Calculated properties

orthorhombic InAlY3N5 (#44) | AM05 (remark: doubtful: it includes the strain energy of another functional's geometry) | Y3In2N5–Y3Al2N5 mixing energy (Immm endmembers as reference) 2.862 meV/atom